DFT-PBEsol gives the neutral Ti_W defect in TiW (Pm-3m) (supercell of 32 atoms, under titanium-rich conditions) an energy of formation of 0.0 eV.

DFT-PBEsol predicts that α-V2O5 (Pmmn) has a ΔHf of -2.3 eV/atom. In experiments on V2O5 (Pmmn), the formation enthalpy is -1600 kJ/mol (298 K).

DFT-PBE predicts that the In_Zr defect in cubic MnZrF6 (Fm-3m) (sublattice concentration 1/4) has a total spin moment per cell of 19 Bohr magnetons and a largest atomic spin magnetic moment of 4.872 Bohr magnetons.

CHGNet 0.3.0 (machine-learned potential) gives MnBi (P63/mmc) (remark: doubtful: it relaxed to a cell whose proportions differ from the given one's by over 8%) a volume of 23 Å³/atom.

DFT-PBE gives the (010) facet of InSb3Se2Te4 (Cm) (6.3 Å thin film) a γ_surf of 0.3 J m⁻².

PW91 gives the (10-10) facet of RuNi (R-3m) (6.1 Å thin film) an electronic density of states near the Fermi level (within about 0.2 eV) of 1.839 states/eV per atom.

AM05 gives Cu substituting for Zn in a sheet of MgZnCl4 (16.7% Cu) an electron affinity of 7.0 eV.

DFT-r2SCAN predicts that the Te_S defect (next to 1 Cd and 3 Mg) in MgCdS2 (P3m1) (sublattice concentration 1/18) has a cell length a of 4.121 Å, a unit-cell parameter c of 6.670 Å, an average bond length at the dopant site (4 nearest neighbors) of 2.743 Å and a relative variation of the volume per atom of 2.121 %.

DFT-PBEsol gives the Ta_Ti defect in antiperovskite Ti3InC (Ta doping level: 4.17%) an electronic density of states near the Fermi level (within about 0.4 eV) of 0.715 states/eV per atom.

DFT-PBEsol gives the Hf_Ta defect in TaNbO5 (Pmc2_1) (sublattice concentration 1/4) a cell length a of 3.633 Å, a unit-cell parameter b of 11.95 Å, a unit-cell parameter c of 5.861 Å, an average bond length at the dopant site (5 nearest neighbors) of 2.005 Å and a relative variation of the volume per atom of 5.095 %.

PBE+D3(BJ) predicts that a two-dimensional crystal of CdCl2-type MgCl2 (1 monolayer) has a computed Eg of 6.1 eV. Experiment gives bulk MgCl2 (R-3m) a band gap of 9.2 eV.

DFT-PBE predicts that Co3Ag (Pmmn) (remark: doubtful: it includes the strain energy of another functional's geometry) has a ΔHf of 0.3 eV/atom.

revPBE gives a film with its surfaces parallel to the (110) planes of PtCdPb (≈9 Å thick, Cd → Hg substitution at the outermost Cd sites) (remark: doubtful) an electronic density of states near the Fermi level (within about 0.2 eV) of 0.487 states/eV per atom.

DFT (LDA) predicts that the (110) facet of MnNiZn2 (P4/mmm) (7.4 Å thin film) has an average nearest-neighbor distance ⟨dNN⟩ of 2.432 Å, a film thickness t from the outermost nuclear positions of 5.700 Å and a minimum nearest-neighbour distance of 2.386 Å.

DFT-PBEsol gives STAS (Sr3Al3Si2TaO14) a cell length a of 8.199 Å and a unit-cell parameter c of 5.004 Å.

DFT-PBEsol predicts that the (10-10) surface of FeBC (P63mc) (4.7 Å film) (remark: doubtful: the cells may differ in a second way, such as a distortion that only some of them made, so their differences needn't come from the stated change) has an electronic density of states near the Fermi level (within about 0.2 eV) of 0.509 states/eV per atom, a spin polarization around the Fermi energy of -33.41 % and a largest atomic spin magnetic moment of 2.449 Bohr magnetons.

DFT-r2SCAN gives the Ta_Zr defect in ZrSe2 (P2_1/c) (Ta doping level: 25%) a cell length a of 6.374 Å, a unit-cell parameter b of 6.691 Å, a unit-cell parameter c of 6.580 Å, an average bond length at the dopant site (7 nearest neighbors) of 2.671 Å and a relative variation of the volume per atom of -3.110 %.

PBE+D3(BJ) predicts that the neutral Cu_i defect in WVS4 (P-6m2) (24 atoms/cell) has a largest displacement magnitude among host-lattice atoms of 0.212 Å.

PBE+D3(BJ) predicts that HfSTe (P3m1) has an electronic density of states near the Fermi level (within about 0.2 eV) of 0.224 states/eV per atom and an avg. Fermi velocity vF of 3.874 10⁵ m/s.

DFT-PBEsol gives CdSnO3 (C2/m) (remark: doubtful) a cell length a of 11.89 Å.

DFT-PBEsol predicts that the neutral H_i defect in Mg2AsH (P4/mmm) (32-atom cell, chemical potentials of the pure elements) has an energy of formation of 1.4 eV.

DFT (LDA) gives the neutral V_P defect in InAlPSb (R3m) (28-atom cell, chemical potentials of the pure elements) (remark: doubtful: it includes the strain energy of another functional's geometry) an energy of formation of 3.0 eV.

DFT-PBEsol gives the neutral V_In defect (next to 2 As, 1 P and 1 Sb) in In3PAsSb (Cm) (36 atoms/cell) a computed HOMO-LUMO energy gap ΔEHL of 0.000 eV.

DFT-PBE predicts that the P_O defect in SrCaO2 (R-3m) (sublattice concentration 1/14) has a computed largest Eg near the Fermi energy of 1.964 eV and a computed HOMO-LUMO energy gap ΔEHL of 0.000 eV.